Computed values

HSE06 gives PbBiAsS5 [P-1] (remark: doubtful) an electron effective mass m* of 1.02 m0.
PBEsol gives KVN2 [Fd-3m] (remark: doubtful) a hole effective mass (harmonic mean over directions) of 0.257 m0.
optB88-vdW predicts that Cs2SnI6 [Fm-3m] (remark: doubtful: it includes the strain energy of another functional's geometry) has an E_form of -1.30 eV atom⁻¹.
MACE-MPA-0 (machine-learned potential) predicts that ZrPd3Ge4 [Pm] (remark: doubtful: it relaxed to a cell whose proportions differ from the given one's by over 8%) has an E_form of -0.43 eV atom⁻¹.
vdW-DF3-opt2 predicts that ordered Ba0.5Sr0.5Ga [C2] (remark: doubtful: it includes the strain energy of another functional's geometry) has an E − E(Cmcm ordering) of 3.003 meV/atom.
HSE06 predicts that β-plutonium sesquioxide (+2.4% axial strain in the [11-20] direction) has a magnetic moment of 2.00 μB per atom.
MN15-L gives A15 Cr3Pt [Pm-3n] (5 GPa) a density of states within about 0.2 eV of the Fermi energy of 1.307 states/eV per atom.
PBEsol+DMFT gives RhNi [I41/amd] a calculated E_g of 0.00 eV.
TM gives Mn2FeAl [Fm-3m] (remark: not the ground state) a magnetic moment of 1.78 μB per atom.
In the lab, unstrained NiAs (niccolite, P63/mmc) shows a density of 8 g/cm³. In the lab, unstrained NiAs (nickeline, P63/mmc) shows a = 3.602, c = 5.009 Å. r2SCAN gives nickeline (nickel arsenide) (under biaxial strain of +1.5% in the (10-10) plane) a lattice constant c of 5.084 Å, a volumetric mass density of 7.771 g/cm³, a mean nearest-neighbor separation of 2.430 Å, a shortest As–X distance (X in the first shell) of 2.430 Å, a longest As bond length in the first coordination shell of 2.441 Å and an ε_⊥ (normal to the (10-10) plane) of -1.508 %.
HSE12s gives Fe13Ge3 [Pm-3m] (+3% axial strain in the [111] direction) a calculated E_g of 0.00 eV.
SOGGA predicts that SrGaSiH [P3m1] has a lowest zone-center optical phonon frequency (negative if imaginary) of 136.2 cm^-1.
HSE06 predicts that Mo4IrCoSi2 [P-4m2] has a density of states within about 0.2 eV of the Fermi energy of 0.287 states/eV per atom, a DOS spin polarization near E_F of 72.77 % and a largest atomic spin magnetic moment of 1.803 μ_B.
HSE06 predicts that CaAgAuSiTe3Se [P1] has an E_form of -0.59 eV atom⁻¹.
DSH predicts that magnesium aluminate spinel [Fd-3m] has a calculated E_g (direct) of 9.041 eV and a median optical transition energy E_med of 16.86 eV.
PBEsol predicts that InAl3P2Sb2 [Cmm2] has a volume per atom of 25.7 Å³/atom.
r2SCAN predicts that Cu2AlBSe4 [Ama2] has a volume per atom of 19.3 Å³/atom.
r2SCAN predicts that Mo4WAl [C2/m] (under biaxial strain of -2% in the (001) plane) has a density of states within about 0.2 eV of the Fermi energy of 0.508 states/eV per atom and an avg. in-plane stress (+ = tension) of -9.532 GPa.
v2-sregTM gives Ni6ZnIn [P-6m2] a magnetic moment of 0.26 μB per atom.
r2SCAN predicts that Ag3Cu3Pt [Cmcm] (+1% biaxial strain parallel to (100), zero out-of-plane strain) has a density of states within about 0.4 eV of the Fermi energy of 0.290 states/eV per atom, a strain energy per atom of 2.505 meV/atom and an avg. in-plane stress (+ = tension) of 2.912 GPa.
PBEsol+U gives Na3Mn2BiO6 [C2/m] a calculated E_g of 1.13 eV.
Experiment gives WO3 (P21/c) a smallest direct gap of 3.5 eV (direct optical gap, photoelectrochemical). GAM predicts that WO3 [P4/nmm] has a calculated E_g (direct) of 0.613 eV.
r2SCAN predicts that Ag3Cu2NiIn2 [R3m] has an E_form of 0.03 eV atom⁻¹.
r2SCAN predicts that Hf3Ti3Ni4Zn2 [I4/mmm] (I4/mmm chemical order, 78% hetero-pairs) has a volume per atom of 15.2 Å³/atom.
r²SCAN+D3(BJ) predicts that Ta2ReTe3S3 [Cm] has a density of states within about 0.2 eV of the Fermi energy of 0.290 states/eV per atom.
HISS gives CePd2Al3In5 [Cm] (under biaxial strain of +1.5% in the (100) plane) a magnetic moment of 0.09 μB per atom.
r2SCAN gives Si3Ge6C [R3m] (-1% uniaxial strain along [0001]) an average lateral strain of 0.173 %.
rVV10 predicts that C16H15 [P-1] (1.5 GPa) has a lowest zone-center optical phonon frequency (negative if imaginary) of 59.99 cm^-1.
HSE06 predicts that RhNiCu3Al5 [P4mm] (remark: without LO-TO splitting) has an ω_max(Γ) of 368 cm^-1.
HISS predicts that Sn2SeO5 [P-421c] has a calculated E_g of 4.59 eV.
DD-RSH-CAM gives CsKCa2Sb2 [P4mm] (constrained to the CsKCa2Bi2 lattice) a calculated E_g (direct) of 2.389 eV and a median optical transition energy E_med of 4.438 eV.
r2SCAN gives CsScSe2 [C2/c] an E_form of -1.75 eV atom⁻¹.